When nitrogen substituting for oxygen together with added hydrogen near the amorphous HfO2/amorphous InGaZn4O7 interface (2.7 Å into the a-InGaZn4O7 from interface 1) is calculated with HISS (remark: one site in one model; includes a wider rearrangement of the stack; an unsure charge correction; its depth differs with its charge; the passivant doesn't stay bonded at the defect; not checked against measurements), the passivation reaction energy referenced to H2 molecules, with the Fermi level at mid-gap of amorphous InGaZn4O7 (negative = exothermic) is -2.49 eV.

We ran HSE06 hybrid DFT on an O vacancy with added 2 H near the interface of SiO2 on Si(001) (model 2) (1.4 Å into the amorphous SiO2 from interface 1) (remark: one site in one model; not checked against measurements) and found that its energy of the passivation reaction with respect to free H2 molecules, for a Fermi level at the center of the Si bandgap (negative values exothermic) is -0.50 eV.

When Si on Ga's site with added H near the interface of Si3N4 on the polar faces of GaN (5.9 Å into the GaN from interface 1, the Ga face, (0001), of GaN against Si3N4) is calculated with r2SCAN meta-GGA (remark: one site in one model; the passivant doesn't stay bonded at the defect; not checked against measurements), the ΔE_rxn for passivation at E_F = (E_C + E_V)/2 of GaN (molecular H2 reservoir, negative = exothermic) is 1.25 eV.

When V_O + H near the interface of amorphous Al2O3 on beta-Ga2O3(-201) (5.0 Å into the a-Al2O3 from interface 1) is calculated with HISS (remark: one site in one model; a lower structure may be missing; the passivant doesn't stay bonded at the defect; not checked against measurements), the passivation reaction energy (negative if exothermic) exchanging atoms with H2 molecules (Fermi level at mid-gap of β-Ga2O3) is -0.93 eV.